Formula	Symmetry	System	Functional	Remark	Result
near-interfacial germanium vacancy in a SiO₂/Si₀.₇₅Ge₀.₂₅ heterostructure ((110) orientation, Si₀.₇₅Ge₀.₂₅ strained to match Si)	-	2.6 Å deep in Si₀.₇₅Ge₀.₂₅, measured from interface 2, 4-fold coordinated by Si	HSE06	one site in one model; this method missed its lab check	isotropic HFCC (29Si) of the atom with the largest spin population, charge state -1 -400.6 MHz
the reaction Cu(P(CH3)3)(Cp)* + H* → Cu(P(CH3)3)* + CpH* on Al/Cu-terminated η2-CuAl(001) (axes b < c < a)	-	-	harmonic transition-state theory on RPBE//rev-vdW-DF2	the saddle is only one stage's, and another may be higher; DFT didn't follow the whole path	log10 of the forward rate coefficient in s⁻¹ per surface site at 200 °C, for unit coverages of the reactants 6.7; log10 of the forward rate coefficient in s⁻¹ per surface site at 300 °C, for unit coverages of the reactants 7.7; log10 of the forward rate coefficient in s⁻¹ per surface site at 400 °C, for unit coverages of the reactants 8.4; log10 of the backward rate constant in site⁻¹ s⁻¹ at 300 °C and unit coverages 0.3
an N vacancy near the interface of SiO2 on the polar faces of Al0.25Ga0.75N	-	0.7 Å into the Al0.25Ga0.75N from interface 2, the N face, (000-1), of Al0.25Ga0.75N against SiO2, at a site bonded to 1 Al + 2 Ga + 1 Si	HSE06	one site in one model; the defect moves or rebonds away from this site	total spin magnetic moment (q = -1) 0.00 μ_B; shortest interatomic distance across the vacant site, Al-Ga, for charge state q = -1 3.21 Å
interstitial H in amorphous In-Ta oxide (In:Ta = 5:1)	-	mean over sites	DD-PBE0	a learned potential made the glass; not checked against measurements; some of its traps are shallow in r2SCAN, and may ionise in a larger cell	energy difference at charge -1 (hydroxyl next to two trapped electrons minus hydride) -0.62 eV
amorphous indium gallium zinc oxide with an atomic ratio of In:Ga:Zn = 10:1:1	-	O atom (neighbours In at 2.08 Å (which has 5 O), In at 2.18 Å (5 O), In at 2.25 Å (4 O), In at 2.37 Å (5 O); 2.96 Å from the defect) at an O vacancy holding one H (charge +1; as H on metal; the missing O was bonded to 2 In and 1 Ga; nearest metals In at 1.8 Å, In at 2.2 Å, Ga at 2.8 Å, In at 3.2 Å and In at 3.6 Å)	LAK on r2SCAN geometries	such values missed their lab check; a learned potential made the glass	¹⁷O quadrupole coupling constant (C_Q) 1.95 MHz; asymmetry ηQ of the quadrupole coupling tensor 0.38
ordered Hf₀.₅Zr₀.₅O₂	Pc	pair made of an Al atom occupying a Hf lattice site and an Y atom occupying a Hf lattice site (Al_Hf–Y_Hf), polar orthorhombic phase, Hf and Zr in alternate (001) planes, charge -1, spin 1/2, about C1 symmetry, nucleus: Y with 7 O at 2.14 to 2.56 Å, part of the defect, 2.56 Å from the atom with the most spin	PBEsol on HSE06 geometries	this charge is never the stable one	Voronoi atomic spin population ρ 0.001 electrons
gas-phase dissociative ionization e⁻ + MgCp(OSiMe3) → MgCp⁺ + OSiMe3 + 2 e⁻	-	-	PBE0-D3(BJ)//ωB97X-D3(BJ)	not checked against measurements	0 K thermochemical threshold energy 11.37 eV
bilayer of a-HfO₂ on top of a-Al₂O₃	-	Al atom (bonded to 5 O at 1.81 to 2.00 Å; 2.7 Å from the defect's centre; 0.2 Å into the amorphous Al2O3 from the interface) at an O vacancy (charge +2; 0.5 Å into the amorphous HfO2 from the interface) in a stack	PBEsol ΔSCF on HSE06 geometries	atoms' shifts narrowly missed their lab check; one small model of the interface; includes a wider rearrangement of the stack; atoms move off their sites; the frozen core made Al's shifts 12% off in test molecules	Al 2p core-level shift with respect to the mean binding energy in the interior of a-Al₂O₃ without the defect 0.68 eV; initial-state part of ΔEB(Al 2p) w.r.t. the mean EB of interior sites in amorphous Al₂O₃ with the defect absent 0.92 eV; final-state contribution to the Al 2p core-level shift relative to the mean line inside defect-free amorphous Al₂O₃ -0.24 eV
dimerized Si(100)-(2×1) slab with one Si–NH₂ and one Si–H bond per dimer (all Si–NH₂ on the same side of the row)	-	band of the N-H stretch of NH bonded to Hf and Si (one mode per cell) at the reacting site after the step N-H* + Hf(NEtMe)4 → N-Hf(NEtMe)3* + HNEtMe, computational cell 1.2 nm² in area	rev-vdW-DF2	the product may have lower forms	mean bond distance of the stretching bonds 1.028 Å
Ag(111) + 13.9 H/nm² (adsorbed on the bare surface)	-	removal of one surface atom as AgH(g), periodic surface cell, 0.86 nm² in area	r2SCAN+rVV10	not checked against measurements; an upper bound	E_removal (easiest site found, any ligands from the surface) 3.25 eV
gaseous CrO2	-	name: chromium dioxide	binary-encounter-Bethe (BEB) theory on G0W0 levels//ωB97X-D3(BJ)	not checked against measurements	total cross section for ionization by electron impact at 12 eV 0.179 Å²; total cross section for ionization by electron impact at 15 eV 0.986 Å²; total cross section for ionization by electron impact at 20 eV 2.45 Å²; total cross section for ionization by electron impact at 30 eV 4.41 Å²; total cross section for ionization by electron impact at 50 eV 6.27 Å²; total cross section for ionization by electron impact at 70 eV 6.94 Å²
clean Ir(111)	-	band of the Mo-O stretch of O bonded to Mo (one mode per cell) at the reacting site after the step MoO2Cl* → MoO2* + Cl* (earlier: MoO2Cl2 dissociates at its bond to Cl), computational cell 1.0 nm² in area	PBEsol	not checked against measurements; the product may have lower forms	IR intensity per cell with the field normal to the surface 80 km/mol